Simulation summary

TaZn3 (P4/mmm), W substituting for Ta, 1 in 8 by rev-vdW-DF2 => density of states within about 0.4 eV of the Fermi energy 0.292 states/eV per atom
HfZrTiN3 (P-6m2), Ta substituting for Hf (site 1 of 2), 1 in 8 by BEEF-vdW => density of states within about 0.4 eV of the Fermi energy 0.324 states/eV per atom
hexagonal Co3Si (#194) by LDA (VWN) => density of states within about 0.4 eV of the Fermi energy 1.379 states/eV per atom
tetragonal Ba2Nb5O9 (#123), substitutional cadmium impurity at the niobium site (5-fold site), 1 in 10 by r2SCAN+SOC => density of states within about 0.4 eV of the Fermi energy 0.177 states/eV per atom
Nb7Au (P4/mmm), neutral B interstitial, 32-atom cell by HSE03 => density of states within about 0.4 eV of the Fermi energy 0.732 states/eV per atom
cubic HfZrMoZn (#216), neutral interstitial hydrogen, 32-atom cell by HSE06 hybrid DFT => density of states within about 0.4 eV of the Fermi energy 0.596 states/eV per atom
trigonal Ta3MoSi2C6 (#156), neutral carbon vacancy (site 2 of 6), 48-atom cell by DFT (PBEsol) => density of states within about 0.4 eV of the Fermi energy 0.419 states/eV per atom
monoclinic Ba2In2Bi2P (#12) by HSE06 hybrid DFT => density of states within about 0.4 eV of the Fermi energy 0.261 states/eV per atom
cubic Hf2CuGa (#225) by DFT (PBEsol) => density of states within about 0.4 eV of the Fermi energy 0.510 states/eV per atom
MgNi3PdAg4 (Imm2) by r2SCAN meta-GGA => density of states within about 0.4 eV of the Fermi energy 0.684 states/eV per atom, DOS spin polarization near EF -48.67 %, highest spin moment of any atom 0.542 Bohr magnetons, formation energy referenced to the I4/mmm phases of MgPd4Ag4 and MgNi4Ag4 11.31 meV per atom
orthorhombic WSi3C4 (#42) by r2SCAN+rVV10 (remark: doubtful: the cells may be in different spin or electronic states, so their differences needn't come from the stated change) => density of states within about 0.4 eV of the Fermi energy 0.499 states/eV per atom
Co7Ni2Cu (P3m1) by DFT-LDA => density of states within about 0.4 eV of the Fermi energy 1.090 states/eV per atom, DOS spin polarization near EF -49.80 %, highest spin moment of any atom 1.556 Bohr magnetons
orthorhombic Zr3SiC (#63), substitutional arsenic impurity at the silicon site, 16.7% As by r2SCAN meta-GGA => density of states within about 0.4 eV of the Fermi energy 0.538 states/eV per atom
monoclinic Ca3Mg7Zn4 (#12), substitutional cadmium impurity at the magnesium site (3-fold site), 1 in 21 by PBEsol+D3(BJ) => density of states within about 0.4 eV of the Fermi energy 0.556 states/eV per atom
tetragonal Ba2Mg4Sn3Sb (#115), neutral antimony-on-magnesium antisite defect (site 1 of 3), 40-atom cell by r2SCAN meta-GGA (remark: doubtful) => density of states within about 0.4 eV of the Fermi energy 0.175 states/eV per atom
monoclinic Y2Cr2CSi2 (#12), neutral chromium-on-yttrium antisite defect, 28-atom cell by DFT (PBEsol) => density of states within about 0.4 eV of the Fermi energy 0.577 states/eV per atom, DOS spin polarization near EF 13.18 %, total spin moment ms of the cell 3.103 Bohr magnetons, highest spin moment of any atom 2.568 Bohr magnetons
orthorhombic Sr2CuO3 (#71), substitutional beryllium impurity at the copper site, 1 in 5 by HSE06 hybrid DFT (remark: doubtful: the cell isn't fully relaxed) => density of states within about 0.4 eV of the Fermi energy 0.007 states/eV per atom
orthorhombic MnZnSnO4 (#74), substitutional antimony impurity at the tin site, 1 in 4 by DFT (PBEsol) => density of states within about 0.4 eV of the Fermi energy 0.219 states/eV per atom, total spin moment ms of the cell 0.004 Bohr magnetons, highest spin moment of any atom 3.940 Bohr magnetons
C15 PuPt2, neutral platinum vacancy, 24-atom cell by DFT-LDA => density of states within about 0.4 eV of the Fermi energy 2.306 states/eV per atom, DOS spin polarization near EF 79.44 %, total spin moment ms of the cell 41.33 Bohr magnetons, highest spin moment of any atom 4.949 Bohr magnetons
beta-Ti3Au (#223), substitutional cobalt impurity at the gold site, 12.5% Co by HSE06 hybrid DFT => density of states within about 0.4 eV of the Fermi energy 0.733 states/eV per atom
Ta2Mo2C3 (P-1), neutral Ta-on-Mo antisite, 28-atom cell by HSE06 hybrid DFT => density of states within about 0.4 eV of the Fermi energy 0.294 states/eV per atom
orthorhombic Sc4CSe2S (#65) by BLYP => density of states within about 0.4 eV of the Fermi energy 0.426 states/eV per atom, formation energy referenced to the Cmmm phases of Sc4CSe3 and Sc4CS3 55.88 meV per atom
monoclinic Ta4Nb2Si2C7P (#6), close pair by HSE06 hybrid DFT => density of states within about 0.4 eV of the Fermi energy 0.193 states/eV per atom
rock-salt LaTe (Fm-3m) by BEEF-vdW => density of states within about 0.4 eV of the Fermi energy 0.902 states/eV per atom